1. gaseous ZrF3, name: zirconium trifluoride: PBE0-D3(BJ)//ωB97X-D3(BJ) (remark: not checked against measurements) adiabatic IP 7.91 eV, vertical first electron affinity 0.88 eV, adiabatic electron affinity 0.90 eV, anion VDE 0.98 eV
2. amorphous HfO2 with 6.7 OH per nm², reaction O-H* + HfCp(NMe2)3 → O-Hf(C5H5)(NMe2)2* + HNMe2 (HfCp(NMe2)3 = (cyclopentadienyl)tris(dimethylamido)hafnium) at a full inhibitor layer of hexafluoroacetylacetone (enol) (bound by Hhfac + OH* → C5HO2F6* + H2O; 2.5 per nm²), 1.19 nm² cell, gas at 10 Pa: transition-state theory on r2SCAN+rVV10 (remark: not checked against measurements; from a constrained structure, not a true saddle; one patch of a glass that a learned potential made; the final products' energy is unknown; with estimated vibrations) log10(r_net / s⁻¹) per site at 150 °C, competing reactions neglected -51.6, log10(r_net / s⁻¹) per site at 250 °C, competing reactions neglected -43.1, log10(r_net / s⁻¹) per site at 350 °C, competing reactions neglected -37.4